Formula & Theory & Remark & Log10 of the forward rate constant in s⁻¹ (200 °C) & Log10 of the forward rate constant in s⁻¹ (300 °C) & Log10 of the forward rate constant in s⁻¹ (400 °C) & Log10 of the backward rate constant in s⁻¹ (300 °C, per site at unit coverages) \\
\hline
the reaction NCCN* → 2 CN* on Mo(321) & harmonic transition-state theory on RPBE//rev-vdW-DF2 & - & 13.0 & 13.1 & 13.1 & -0.7 \\
the reaction CH3C(C)C(C)CH3* → CH3C(C)C(C)CH2* + H* on Ru(10-11) & harmonic transition-state theory on rev-vdW-DF2 & this method missed its lab check on barriers & 4.7 & 6.1 & 7.0 & 6.1 \\